According to r2SCAN, a (103) slab of zirconium tantalum carbide (ZrTa2C3) in Immm has a vacuum work function of 3.31 eV.
At the r2SCANh level, Cu16Mo7O32Te in I222 shows a net spin moment of 0.00 μB/atom.
At the r2SCAN+rVV10 level, Cs2WO4 in Pnma shows a formation energy of -2.40 eV/atom.
According to r2SCAN, a (01-15) slab of Sc2MnFe3 intermetallic in R-3m has a γ_surf of 1.92 J m⁻².
According to r2SCAN, MoIr2 intermetallic in Pnma has an rms Fermi velocity of 4.53 10⁵ m/s, a ħω_p,a of 4.44 eV, a b-axis plasma frequency of 3.31 eV and a c-axis plasma energy ħω_p of 3.57 eV.
At the r2SCAN+rVV10 level, the (100) surface of BaBiBS4 in C2/m shows a γ_surf of 0.27 J m⁻².
According to r2SCAN, Sc2NS in R-3m has a bulk modulus B_0 of 147 GPa.
According to r2SCAN, Rh2ZnAl intermetallic in P4/mmm has a calculated density of 9.37 g/cm^3, a ΔE vs. competing phases of -10 meV/atom, a cohesive energy of 4.85 eV/atom and an electronic density of states at the Fermi level N(E_F) of 0.26 per eV per atom.